Computed values

Crystal  Case  Theory  Remark  Adsorption energy (negative if bound) [eV]
H₂O adsorbed on F-terminated Si(111), with one F on each top Si atom  coverage 0.87 × 10¹⁴ cm⁻², molecular state  rev-vdW-DF2//r2SCAN+rVV10  not checked against measurements; an idealized termination  -0.20
BF₃ on clean anatase TiO₂(101)  coverage 0.86 × 10¹⁴ cm⁻², molecular state  ωB97M-V//r2SCAN+rVV10  not checked against measurements  -1.11
MeSH adsorbed on bare α-MoO3(010)  coverage 0.77 × 10¹⁴ cm⁻², molecular state  rev-vdW-DF2//r2SCAN+rVV10  not checked against measurements; the gap nearly closes, so it's sensitive to the cell and method  -0.30
CO₂ on trimethylsilylated α-cristobalite SiO₂(101) (2.4 OSiMe3 and 2.4 OH per nm²)  coverage 0.61 × 10¹⁴ cm⁻², molecular state  r2SCAN+rVV10  not checked against measurements; one of several forms of this termination; at best metastable, as a reacted form is lower in r2SCAN+rVV10  -0.39